clean Si(001)-2×1 at an in-plane strain of +1.5%, reaction Ga (second layer) + Si (top layer) → Ga (top layer) + Si (second layer) (direct exchange between the top two layers; the two bonded atoms swap places directly, with no adatom or vacancy to help), in-plane supercell area 2.44 nm²; RPBE//r2SCAN+rVV10 (remark: not checked against measurements; a bare dimer is flat rather than buckled in some state; on this stretched face a flat dimer may be lower); Ea: 1.14 eV; activation energy of the reverse reaction: 1.58 eV
Ni (nickel) (space group Fm-3m), Ni-site Zn impurity at the edge dislocation (b = 1/2⟨110⟩), slip vector 1/2⟨110⟩ on (111), line sense along ⟨112⟩, one defect per 8.7 Å of dislocation length; RPBE; distance between Zn and its closest neighboring atom in the bulk: 2.54 Å; Löwdin charge of Zn in the bulk: 0.89 e; m_Hirshfeld(Zn) in the bulk: 0.05 Bohr magnetons
reaction Hf(HN(CH3)2)(N(CH3)2)N* → Hf(N(CH3)2)N* + HN(CH3)2* on Hf/N-terminated HfN(100); optB88-vdW//rev-vdW-DF2 (remark: this method puts whole depositions too far uphill; the program warned about an electronic state); energy of reaction with all species adsorbed separately: 0.22 eV
dissociation of adsorbed Si2H6 into adsorbed SiH3SiH2 and H on O-precovered Ru(0001) (11.8 O atoms per nm²), slab cell with a surface area of 1.02 nm²; rev-vdW-DF2 (remark: this method missed its lab check on clean surfaces' barriers; any barrier to entering the layer is left out); transition-state energy referenced to the vapour-phase reactant: -0.48 eV
HCl adsorbate on a substrate-free WSe2 monolayer, associative (non-dissociative) adsorption at 0.66 nm⁻²; RPA@PBEsol//r2SCAN+rVV10 (remark: not checked against measurements); adsorption energy E_ads (negative = exothermic): -0.10 eV
bare platinum(111), reaction [C2H5O]* + Ru(tmm)(CO)3 → [C2H5O]Ru(tmm)(CO)2* + CO (Ru(tmm)(CO)3 = tricarbonyl(trimethylenemethane)ruthenium) at a full inhibitor layer of ethanol (bound by EtOH → C2H5O* + ½ H2; 4.2 per nm²), less one molecule per cell,, in-plane cell area 1.67 nm²; rev-vdW-DF2//r2SCAN+rVV10 (remark: not checked against measurements); ETS − E(separated reactants): 1.24 eV; ΔE‡ (from the adsorbed state): 1.80 eV; adsorbed-product state energy with respect to the isolated reactants: 0.84 eV; ΔE_rxn (separated reactants → separated products): 0.99 eV
reaction chain-C6* → CCCC* + C2* on Si-terminated PtSi(011) (axes b < a < c), chain-C6: a chain of bare carbon atoms; harmonic transition-state theory on rev-vdW-DF2 (remark: this method missed its lab check on barriers); log10 kf(200 °C) in s⁻¹: -8.0; log10 kf(300 °C) in s⁻¹: -4.4; log10 kf(400 °C) in s⁻¹: -1.9; log10(k_rev/s⁻¹) at 300 °C, per site at unit coverages: 3.4
oxygen vacancy in amorphous In–Ga–Zn–O (In:Ga:Zn = 1:1:4), 156-atom cell, configuration 6; r²SCAN (remark: a learned potential made the glass; not checked against measurements; corrected for the glass's own relaxation); long-range migration enthalpy Em from the ground-state site, q = +2: 1.49 eV
4H-carborundum, Al_Si, most stable geometry for each charge state; DD-r2SCAN (remark: not checked against measurements); lowest principal value of the force dipole tensor at defect charge q = 0 (positive when it dilates the crystal): -0.3 eV; median of the three elastic dipole tensor eigenvalues for the defect with charge 0 (positive when the crystal tends to expand): 8.0 eV; highest principal component of the elastic dipole tensor, P_max (charge state 0, positive for expansion of the host): 8.0 eV
Al(CH3) on Co(0001); rev-vdW-DF2 (remark: this method missed its lab check); formation energy with Al(s), CH4(g) and H2(g) as reference states: -0.65 eV
bare TiN(100), reaction [C4H10N]* + Ru(tmm)(CO)3 → [C4H10N]Ru(tmm)(CO)2* + CO (Ru(tmm)(CO)3 = tricarbonyl(trimethylenemethane)ruthenium) at a full inhibitor layer of butylamine (bound by BuNH2 → C4H10N* + ½ H2; 5.6 per nm²), less one molecule per cell,, 1.78 nm² cell; r2SCAN+rVV10 (remark: a spectator ligand has slipped on or left its metal; an unconfirmed saddle); d(Ru–N) of the reacting pair at the TS: 2.23 Å; d(Ru–C) of the reacting pair at the TS: 2.85 Å
amorphous In2O3, In atom (bonded to 6 O; 2.73 Å from the defect) at interstitial H (charge +1; as a hydroxyl; nearest metals In at 2.5 Å, In at 2.6 Å, In at 2.7 Å, In at 2.7 Å and In at 2.7 Å); LAK on r2SCAN geometries (remark: such values missed their lab check, which had only other elements; a learned potential made the glass); ¹¹⁵In NQCC (C_Q): 354 MHz
InGaZnO4 (indium gallium zinc oxide) (space group P2/m), Va_In, Ga and Zn ordered in rows, charge -2, spin 1/2, on the In site with 6 O at a mean 2.19 Å, about Cs symmetry, nucleus: Zn with 5 O at 1.96 to 2.21 Å, 2.02 Å from the atom with the most spin; r2SCAN on HSE06 geometries; zinc-67 nuclear quadrupole coupling constant (NQCC): -10.7 MHz; net unpaired spin inside the atomic Voronoi polyhedron: 0.022 electrons
an O vacancy near the interface of SiO2 on Si3N4, 2.7 Å into the amorphous SiO2 from interface 1, at a site bonded to 2 Si; HSE06 (remark: one site in one model; this method missed its lab check); thermodynamic transition level ε(+2/+1) relative to the valence band maximum of amorphous Si3N4: 0.81 eV; conduction band minimum of amorphous Si3N4 minus the (+2/+1) charge transition level: 3.63 eV; thermodynamic transition level ε(+2/+1) relative to the valence band maximum of amorphous SiO2: 3.22 eV; conduction band minimum of amorphous SiO2 minus the (+2/+1) charge transition level: 4.25 eV; thermodynamic transition level ε(+1/0) relative to the valence band maximum of amorphous Si3N4: 1.11 eV; conduction band minimum of amorphous Si3N4 minus the (+1/0) charge transition level: 3.33 eV
S at the Σ5 (210)[001] symmetric tilt grain boundary in fcc Ag, one solute atom per 0.75 nm²; RPBE (remark: only its sign in r2SCAN was checked against measurements); effect of solute on work of separation, per solute atom, Rice-Wang (positive = cohesion-enhancing, negative = embrittling), ground-state solute site on either fracture surface: -0.71 eV
gas-phase dissociative ionization e⁻ + HfCl(OMe)2 → HfCl(OMe) + OCH3⁺ (rearranged) + 2 e⁻; PBE0-D3(BJ)//ωB97X-D3(BJ) (remark: not checked against measurements; the spin-orbit correction may lower a closed shell slightly too much); thermochemical reaction threshold ΔE(0 K): 12.43 eV